O vacancy with added H near the interface of amorphous Al2O3 on SnO(001), a-Al2O3 side of interface 1, d = 1.1 Å by TASK (remark: one site in one model; one charge is only metastable; a nearby site is lower; a lower state of another sort isn't counted; the same calculation in HSE06 missed its lab check) => defect transition level (+1/0) above EV of SnO 1.17 eV, defect transition level (+1/-1) above EV of SnO 0.71 eV